Calculated properties

NbPd5As (space group No. 123) | r2SCAN | absorption cross section per unit volume of a small sphere in water from 400 to 700 nm 11 μm²/μm³ | absorption cross section per unit volume of a small sphere in water from 700 to 1350 nm 3.1 μm²/μm³
Cs5KBi2 (space group P-6m2) | HSE06 | calculated direct gap Eg^dir 0.60 eV | calculated energy gap including spin-orbit interaction 0.00 eV